DFT results

compound; case; method; remark; thermochemical threshold energy at 0 K [eV]
gas-phase dissociative electron attachment e⁻ + SiH2Et → SiH2 + C2H5⁻; -; ωB97M-V//ωB97X-D3(BJ); not checked against measurements; 2.72
gas-phase dissociative ionization e⁻ + SiF(NMe2)2 → SiF(NMe2) + NMe2⁺ + 2 e⁻; -; PBE0-D3(BJ)//ωB97X-D3(BJ); "not checked against measurements; a ground state's spin is unsure; the ion is taken intact, though it has a lower isomer"; 10.62
dissociative electron capture by gaseous Al(SiCl3)Cl2 to give Al(SiCl3)Cl + Cl⁻; -; PBE0-D3(BJ)//ωB97X-D3(BJ); not checked against measurements; 1.28
O⁻ + CrCl2⁺ ion-pair channel of gas-phase CrOCl2 under electron impact; -; ωB97M-V//ωB97X-D3(BJ); "not checked against measurements; unsure, as CCSD(T) disagrees"; 12.72
gas-phase dissociative electron attachment e⁻ + iPrOH → CH3CH(CH2)OH⁻ + H; parent molecule: isopropanol; B2GP-PLYP-D3(BJ)//ωB97X-D3(BJ); not checked against measurements; 3.69
electron-induced heterolysis Ge(SH)3 → Ge(SH)2⁺ + SH⁻ in the gas phase; -; B2GP-PLYP-D3(BJ)//ωB97X-D3(BJ); not checked against measurements; 8.06
dissociative (e,2e) ionization of gas-phase RhF2(NH2) to NH2⁺ and neutral RhF2; -; ωB97M-V//ωB97X-D3(BJ); "not checked against measurements; a ground state's spin is unsure"; 12.90
dissociative electron capture by gaseous LaOF to give LaO + F⁻; -; CCSD(T)//ωB97X-D3(BJ); not checked against measurements; 2.69
gas-phase dissociative ionization e⁻ + Sn(vinyl) → Sn + C2H3⁺ + 2 e⁻; -; PBE0-D3(BJ)//ωB97X-D3(BJ); "not checked against measurements; an atom's spin-orbit lowering may be too small"; 11.31
GeCl(PH3) + Cl⁺ + 2e⁻ channel in the electron ionization of gas-phase GeCl2(PH3); -; r2SCAN-D4//ωB97X-D3(BJ); not checked against measurements; 16.90
Cl⁻ + RuF2Cl⁺ ion-pair channel of gas-phase RuF2Cl2 under electron impact; -; ωB97M-V//ωB97X-D3(BJ); "not checked against measurements; a ground state's spin is unsure"; 8.94
gas-phase dissociative ionization e⁻ + CF3CF=CHF → CF3CFCH⁺ (rearranged) + F + 2 e⁻; parent molecule: (Z)-1,2,3,3,3-pentafluoropropene; B2GP-PLYP-D3(BJ)//ωB97X-D3(BJ); this method's mean absolute error is over its lab check's limit; 12.93
dissociative (e,2e) ionization of gas-phase C3H6 to CH3⁺ and neutral C2H3; parent molecule: propene; CCSD(T)//ωB97X-D3(BJ); -; 14.08
gas-phase dissociative ionization e⁻ + SiMe2(SiMe3) → SiMe(SiMe3)⁺ + CH3 + 2 e⁻; -; ωB97M-V//ωB97X-D3(BJ); not checked against measurements; 9.82
loss of a neutral Ba atom on electron ionization of gaseous Ba(OH) to leave OH⁺ and 2 free electrons; -; CCSD(T)//ωB97X-D3(BJ); not checked against measurements; 17.36
the gas-phase dissociative electron attachment e⁻ + PCl2(NEt2) → PCl2⁻ + NEt2; -; B2GP-PLYP-D3(BJ)//ωB97X-D3(BJ); not checked against measurements; 1.56
dissociative attachment process e + HfHF3 → H + HfF3⁻ in the gas phase; -; PBE0-D3(BJ)//ωB97X-D3(BJ); not checked against measurements; 2.14
the gas-phase dissociative ionization e⁻ + MoO(OH) → MoO + OH⁺ + 2 e⁻; -; r2SCAN-D4//ωB97X-D3(BJ); not checked against measurements; 17.88
the gas-phase dissociative ionization e⁻ + NiF(dmamp) → NiF + dmamp⁺ (rearranged) + 2 e⁻; dmamp: 1-dimethylamino-2-methyl-2-propoxo; ωB97M-V//ωB97X-D3(BJ); not checked against measurements; 9.19
the gas-phase dissociative electron attachment e⁻ + InCl2(OH) → InCl2 + OH⁻; -; ωB97M-V//ωB97X-D3(BJ); not checked against measurements; 1.77
dissociative electron attachment to gas-phase In(SH)2 forming SH⁻ and In(SH); -; PBE0-D3(BJ)//ωB97X-D3(BJ); not checked against measurements; -0.72
gas-phase dissociative electron attachment e⁻ + BH2(SiMe3) → BH2⁻ + SiMe3; -; PBE0-D3(BJ)//ωB97X-D3(BJ); "not checked against measurements; a ground state's spin is unsure"; 3.18
the gas-phase ion-pair formation e⁻ + Ta(OEt)5 → Ta(OEt)4⁺ + OEt⁻ + e⁻; -; r2SCAN-D4//ωB97X-D3(BJ); not checked against measurements; 7.11
dissociative electron attachment to gas-phase V(NH2)4 producing V(NH2)3⁻ and NH2; -; ωB97M-V//ωB97X-D3(BJ); not checked against measurements; 2.65